First-principles data

r²SCAN run on cubic ordered Sn0.5Si0.5O2 (space group F-43m) finished: alloy formation enthalpy from the Fd-3m parent compounds SiO2 and SnO2 = 17.57 meV per atom